First-principles data

crystal; space group; theory; remark; energy of mixing from GeSiO4 and SnSiO4 in the I41md structure [meV/atom]
SnGeSi2O8; Imm2; r2SCAN; doubtful: the cell and its end members may not have kept one structure; 24.87